Computed values

NbWGeC3 [P3m1, No. 156] by GGA-PBEsol → C33 408.1 GPa, C44 43.12 GPa, ν_VRH 0.340, polycrystalline longitudinal sound velocity 6.124 km s⁻¹, transverse elastic wave velocity in the polycrystal 3.015 km s⁻¹, Debye temperature from elastic constants 430.5 K
MoS3 [Imma], -1% biaxial strain in the (001) plane by GFN1-xTB (tight binding) → lowest optical phonon frequency at Γ (imaginary shown as negative) 69.11 cm-1
BaNi3 [R-3m], -1% uniaxial strain along [0001] by r²SCAN → lowest optical phonon frequency at Γ (imaginary shown as negative) 46.02 cm-1
NbCu2Ag [P4/mmm] by PET-OMAD-S (machine-learned potential) → atomic volume 14 Å³ per atom
CaBe2PAs [I4mm, No. 107] by GGA-PBEsol → computed Eg^dir 0.585 eV
SrAuAs [P-6m2, No. 187] by HSE (remark: without LO-TO splitting) → highest optical phonon frequency at Γ 162 cm-1
Ti2Sn3S7Se3 [P3m1, No. 156], uniaxial [11-20] strain of +1.5%, laterally clamped by rVV10 → uniaxial stress (+ tensile, − compressive) 1.608 GPa
TiNbMoP3 [R3, No. 146] by r2SCAN+SOC → computed band gap 0.0 eV
Na2ZnO2 [I4/mmm] by SevenNet-0 (machine-learned potential) → lowest optical phonon frequency at Γ (imaginary shown as negative) 82.94 cm-1
Al6P2AsSb3 [P3m1, No. 156] by r2SCAN+D3(BJ) → ΔHf -0.4 eV per atom
Pd3Rh [Pm-3m, No. 221], lattice parameters set to Pd3Ag values by HSE → N(E) within ~0.2 eV of EF 1.291 states/eV per atom
IrAu3 [Pm-3m] by SevenNet-0 (machine-learned potential) → VRH shear modulus G 24.14 GPa, Hill Young's modulus EH 69.02 GPa, C11 178.4 GPa, C12 156.5 GPa, C44 40.68 GPa, ν_VRH 0.430
W2Mo [Fmmm, No. 69] by HISS → N(E) within ~0.2 eV of EF 0.283 states/eV per atom, mean Fermi speed 9.715 10⁵ m/s
ordered Sn0.5Ge0.25Si0.25 [Pmm2, No. 25], (001)-plane biaxial strain: -0.75% by r2SCAN-L → atomic volume 28 Å³ per atom
LiGeNO [Pmmn, No. 59] by GGA-PBEsol → VRH shear modulus G 111.8 GPa, Hill Young's modulus EH 265.1 GPa, ν_VRH 0.185, polycrystalline longitudinal sound velocity 7.445 km s⁻¹, transverse elastic wave velocity in the polycrystal 4.629 km s⁻¹
Ba4MgCdBi4 [Cm, No. 8] by vdW-DF-cx (remark: doubtful: it includes the strain energy of another functional's geometry) → mixing energy relative to Ba2MgBi2 and Ba2CdBi2 in the Cmc21 structure 0.137 meV atom⁻¹
TaNb2Mo3 [P4/mmm, No. 123] by LDA+SOC → N(E) within ~0.2 eV of EF 0.593 states/eV per atom
Ag4TiTeS3 [Cm] by HSE → highest phonon frequency at q = 0 for the cell used in the calculation 401.1 cm-1, mixing energy relative to Ag4TiTe4 and Ag4TiS4 in the I-42m structure 4.439 meV atom⁻¹
NbPd4 [I4/m, No. 87], -1.5% biaxial strain in (001), no Poisson relaxation by LAK → N(E) within ~0.2 eV of EF 0.661 states/eV per atom
anatase TiO2 [I41/amd, No. 141], +1.5% strain applied along the [100] axis by Buckingham (force field) → strain energy per atom 3.033 meV atom⁻¹, uniaxial stress (+ tensile, − compressive) 5.629 GPa
Ta3Ir2In3 [P-62m, No. 189] by mBEEF → N(E) within ~0.2 eV of EF 0.541 states/eV per atom
KLi6AsO6 [R-3m, No. 166] by HSE → computed band gap 4.8 eV
Cd3ZnSTe3 [R3m, No. 160], (11-20)-plane biaxial strain: +1.5% by PET-OMat-S+D3(BJ) (machine-learned potential) → strain energy per atom 3.227 meV atom⁻¹, mean biaxial stress (tension positive) 1.113 GPa
KPN2 [Fd-3m, No. 227] by GAM → atomic volume 13 Å³ per atom